Calculations on rhombohedral MnNi3Be4 in R-3m with r2SCAN+rVV10 yield a density of 6.13 g/cm³, an energy above competing phases of 31 meV/atom, a cohesive energy of 4.58 eV/atom and a states at Fermi level of 0.45 per eV per atom. With r2SCAN, we obtain for orthorhombic ZrVCo in Cmcm a density of 7.44 g/cm³, an energy above competing phases of 43 meV/atom, a cohesive energy of 5.20 eV/atom and a states at Fermi level of 0.70 per eV per atom. Calculations on cubic VMn in Pm-3m with r2SCAN yield a density of 6.68 g/cm³, an energy above competing phases of -57 meV/atom, a cohesive energy of 4.17 eV/atom and a states at Fermi level of 0.62 per eV per atom. With r2SCAN, we obtain for tetragonal LaNiSiN in P4/nmm a density of 6.53 g/cm³, a cohesive energy of 5.71 eV/atom and a states at Fermi level of 0.46 per eV per atom. Calculations on tetragonal Cs2Tl3I6Br in P4mm with r2SCAN+rVV10 yield a density of 5.19 g/cm³, an energy above competing phases of 38 meV/atom and a cohesive energy of 2.55 eV/atom. Calculations on monoclinic AgPbAuO2 in C2/c with r2SCAN+rVV10 yield a density of 10.55 g/cm³ and a cohesive energy of 3.77 eV/atom. Calculations on orthorhombic Ca6MgCd2 in Immm with r2SCAN yield a density of 2.60 g/cm³, an energy above competing phases of 20 meV/atom, a cohesive energy of 1.99 eV/atom and a states at Fermi level of 0.97 per eV per atom. Calculations on trigonal CuCr2Se4 in P-3m1 with r2SCAN yield a density of 5.75 g/cm³, an energy above competing phases of 111 meV/atom, a cohesive energy of 3.60 eV/atom and a states at Fermi level of 0.60 per eV per atom. Experiment gives CuCr2Se4 (spinel, Fd-3m) a density of 5.818 g/cm³ (ceramic, X-ray density). Calculations on orthorhombic ordered Bi2Se1.5S1.5 in Pmc2_1 with r2SCAN+D4 yield a density of 7.24 g/cm³ and an energy above competing phases of 12 meV/atom. Calculations on RuIrO4 in Cmmm with r2SCAN yield a density of 9.40 g/cm³, a cohesive energy of 5.21 eV/atom and a states at Fermi level of 0.407 per eV per atom. Calculations on MgCr4VS8 in P2/m with r2SCAN yield a density of 3.69 g/cm³ and a cohesive energy of 4.32 eV/atom. With r2SCAN, we obtain for LiLuGa4 in P-6m2 a density of 7.15 g/cm³, an energy above competing phases of -62 meV/atom, a cohesive energy of 3.40 eV/atom and a states at Fermi level of 0.09 per eV per atom.